DFT results

orthorhombic K$_{2}$NaBP$_{2}$ (Immm)
functional: r2SCAN+rVV10
mass per unit volume: 1.77 g cm⁻³
ΔE vs. competing phases: 41 meV per atom
E$_{coh}$ per atom: 3.21 eV atom⁻¹

hexagonal ZrCo$_{3}$B$_{2}$ (P6/mmm)
functional: DFT (r2SCAN)
total solar absorptance of a smooth, flat surface: 39 %
−ε$_{1}$/ε$_{2}$ at 450 nm: 0.12
R at 450 nm: 52 %
difference in reflectivity between polarization directions at a wavelength of 450 nm: 2 points